When Cl on O's site in amorphous Al2O3 (mean over sites, Fermi level at the valence band's top, against Cl2 molecules and O2 molecules) is calculated with r²SCAN (remark: the same calculation in HSE06 failed its lab check; a learned potential made the glass), the ΔH$_{f}$ of the defect, charge state +1 is 1.32 eV, the ΔH$_{f}$ of the defect, charge state 0 is 5.50 eV and the ΔH$_{f}$ of the defect, charge state -1 is 9.21 eV. When amorphous B46Na20Si20Ge14 oxide is calculated with r2SCAN with HSE06's shift (remark: a learned potential made the glass), the calculated Tauc band gap is 6.052 eV and the refractive index at 633 nm is 1.507. We ran r2SCAN+rVV10 on amorphous Hf31Si25Al22Y22 oxide (remark: a learned potential made the glass) and found that its Cahill-Watson-Pohl minimum thermal conductivity at T = 300 K is 0.97 W m⁻¹ K⁻¹, its Cahill-Pohl minimum thermal conductivity at high temperature is 1.1 W m⁻¹ K⁻¹, its compressional wave velocity is 5.05 km s⁻¹ and its transverse speed of sound is 2.71 km s⁻¹. When a F interstitial (F$_{i}$) in amorphous hafnium-silicon-oxygen (16.7 at.% Hf, 16.7 at.% Si and 66.7 at.% O) (mean across sites, Fermi energy at the valence band edge, with molecular F$_{2}$ as the reference state) is calculated with r²SCAN (remark: the same calculation in HSE06 failed its lab check; a learned potential made the glass), the ΔH$_{f}$ of the defect, charge state 0 is -1.07 eV and the ΔH$_{f}$ of the defect, charge state -1 is -0.82 eV.